La4Os(101) surface [I4_1/amd, no. 141] by DFT-LDA → surface energy 0.7 J/m²
Zr2GeSeS4 [P2_1/m, no. 11] by r2SCAN meta-GGA → density 3.74 g/cm³, energy above competing phases 18 meV/atom, cohesive energy 5.07 eV/atom
Fe3Ni2Si3(10-12) surface [P6_3/mcm, no. 193] by r2SCAN meta-GGA → adsorption energy of whole H2O in r2SCAN -0.44 eV
Lu12Zr10GeSiO42 [Cm, no. 8] by r2SCAN meta-GGA → formation energy -3.6 eV per atom
B15PN16 [Cmc2_1, no. 36] by HSE06+D3 → volume 9 Å³ per atom
K2VSbSe2S3 [P2_1, no. 4] by r2SCAN+rVV10 → volume 29 Å³ per atom
CsRb2Bi2Ta3O12 [R-3m, no. 166] by r2SCAN meta-GGA → density 6.14 g/cm³, energy above competing phases 59 meV/atom, cohesive energy 5.64 eV/atom
BPSeS2 [P-1, no. 2] by r2SCAN+rVV10 → formation energy -0.3 eV per atom